Calculations on Al migration by the interstitial mechanism in NbC (Fm-3m) with HSE06 on r²SCAN geometries (remark: not checked against measurements; a hybrid on so coarse a k-mesh is unreliable in a metal) yield a migration barrier (in all three dimensions) of 2.44 eV.
With DFT-r2SCAN, we obtain for Sn replacing In in indium phosphide (InP) (charge +1, atom: P with 1 Sn at 2.53 Å and 3 In at 2.60 Å, 2.5 Å from the defect) a Bader charge of P (ground state) of -0.82 e and a change in the Bader charge of P (from the perfect crystal) of 0.00 e.
With ωB97M-V//ωB97X-D3(BJ), we obtain for the abstraction SiH2Cl2(g) + CH3(g) → SiH2Cl(g) + CH3Cl(g) a reaction enthalpy at 298 K of 113.6 kJ/mol, a Gibbs energy of reaction at 100 °C and 1 bar of 108.4 kJ/mol, a Gibbs energy of reaction at 200 °C and 1 bar of 107.4 kJ/mol, a Gibbs energy of reaction at 300 °C and 1 bar of 106.7 kJ/mol and a Gibbs energy of reaction at 400 °C and 1 bar of 106.1 kJ/mol.
With DFT (LDA), we obtain for polar orthorhombic (Pca21) HfO2 with In on 6.25% of the cation sites and compensating vacancies on 1.56% of the O sites (stress-free, one quasi-random Hf30In2O63 cell, single domain, axis 1 the long one and 3 along the polarization as counted from fluorite) (remark: not checked against measurements) a piezoelectric constant d33 of -2.1 pm/V, a piezoelectric constant d31 of -1.4 pm/V, a piezoelectric constant d32 of -1.6 pm/V, a piezoelectric constant d15 of -0.8 pm/V, a piezoelectric constant d24 of 7.5 pm/V and a piezoelectric constant d33,f of a clamped film (along c) of -3.12 pm/V.